With HISS, we obtain for the (100) surface of Ga4GeSb2Te (space group I-42m) (12.1 Å film) a calculated band gap of 0.97 eV. With WC, we obtain for Ag substituting for Cu (site 1 of 3) in Ca3Cu4 (space group R-3) (1 in 16) a density of states within about 0.4 eV of the Fermi level of 0.468 states/eV per atom. Calculations on the (100) surface of MoAl₄ (space group I4/m) (d_slab = 16.4 Å) with TM yield a work function of 4.60 eV. Calculations on the Te_I defect in Cu₂HgBr₃I (space group P1) (substituted fraction x = 1/5) with PBEsol (remark: doubtful) yield a net spin moment of the cell of 0.483 μB and a largest spin moment on one atom of 0.068 μB. With LDA, we obtain for FeCo₄ (space group P3̄m1) a density of states within about 0.4 eV of the Fermi level of 1.340 states/eV per atom, a spin polarisation near the Fermi level of -23.10 % and a largest spin moment on one atom of 2.175 μB. Calculations on ZrSiO₄ (zirconium silicate) (space group Pmn2₁) with PBEsol yield a bulk modulus of 69 GPa. Experiment gives ZrSiO4 (zircon, I41/amd) a bulk modulus of 227.98 GPa (single crystal, 298 K, adiabatic, Hill average from single-crystal elastic constants, ultrasonic pulse). Calculations on the (101̄0) surface of Sc₂S (space group P6₃/mmc) (d_slab = 14.8 Å) with HSE06 yield a work function of 2.78 eV. With v2-sregTM, we obtain for Ag substituting for Au in Ni2AuSe3 (space group P-3m1) (1 in 6) a density of states within about 0.4 eV of the Fermi level of 0.350 states/eV per atom. With SCAN, we obtain for Sr substituting for Rb (next to 3 Bi and 6 K) in Rb2K4SbBi (space group P-6m2) (25% Sr) a net spin moment of the cell of 0.920 μB and a largest spin moment on one atom of 0.079 μB. Calculations on Fe9Se4S4 (space group I4/mmm) with SevenNet-l3i5 (machine-learned potential) yield a formation energy of -0.27 eV/atom. Calculations on the (100) surface of ZrWCoSi₂ (space group I4̄m2) (d_slab = 7.5 Å) with HSE06 yield a magnetic moment of 0.19 μB/atom. With HSE06, we obtain for the (101̄0) surface of Pb₃CdS₂Se₂ (space group R3̄m) (d_slab = 3.6 Å) an electron affinity of 4.04 eV.